DFT results

compound, space group, method, remark, surface formation energy [J/m²]
orthorhombic Re2O7(0 1 0) slab, No. 36, r2SCAN, perhaps lowered by a distortion, 0.09